{"compound": "tetragonal Ca₂PdH₄", "space_group": "I4/mmm", "method": "HSE06", "atomic volume [Å³ per atom]": 13}
{"compound": "tetragonal Si₅C₄Ge", "space_group": "I4̄m2", "method": "HSE06", "atomic volume [Å³ per atom]": 12}
{"compound": "monoclinic IO₂F", "space_group": "Cc", "method": "r2SCAN+D3(BJ)", "remark": "doubtful: it relaxed to a cell whose proportions differ from the given one's by over 8%", "atomic volume [Å³ per atom]": 16}
{"compound": "monoclinic CdZn₅SSe₅", "space_group": "Cm", "method": "r²SCAN", "atomic volume [Å³ per atom]": 23}
{"compound": "Sc4As3Se", "space_group": "Cmmm", "method": "PBEsol", "atomic volume [Å³ per atom]": 20}
{"compound": "BeHg4S3Te2", "space_group": "R3m", "method": "PBEsol", "atomic volume [Å³ per atom]": 27}
{"compound": "rhombohedral RbNa₂YCl₆", "space_group": "R3", "method": "r²SCAN", "atomic volume [Å³ per atom]": 29}
{"compound": "orthorhombic MoCu₃", "space_group": "Pmm2", "method": "PET-OMAD-S (machine-learned potential)", "atomic volume [Å³ per atom]": 13}
{"compound": "rhombohedral Pb₃PtS₇Te", "space_group": "R3m", "method": "r2SCAN+rVV10", "atomic volume [Å³ per atom]": 26}
{"compound": "orthorhombic Mn₂FeCo", "space_group": "Pmm2", "system": "under 4 GPa pressure", "method": "rev-vdW-DF2", "atomic volume [Å³ per atom]": 10}
{"compound": "cubic Be₃HgTe₄", "space_group": "P4̄3m", "method": "HSE06", "atomic volume [Å³ per atom]": 25}
{"compound": "tetragonal Th₄N₄BrF₃", "space_group": "I4mm", "method": "r²SCAN", "atomic volume [Å³ per atom]": 18}
{"compound": "trigonal CoNi₂Si₆", "space_group": "P3̄m1", "method": "SCAN", "atomic volume [Å³ per atom]": 13}
{"compound": "cubic BaSrGe", "space_group": "F4̄3m", "method": "PET-OMat-S (machine-learned potential)", "atomic volume [Å³ per atom]": 41}
{"compound": "trigonal Sc₄Al₂CN", "space_group": "P3̄m1", "method": "PET-MAD-S 1.6 (machine-learned potential)", "atomic volume [Å³ per atom]": 17}
{"compound": "hexagonal Al₃NP₂", "space_group": "P6₃mc", "system": "under 5 GPa pressure", "method": "PET-OMAD-S (machine-learned potential)", "atomic volume [Å³ per atom]": 16}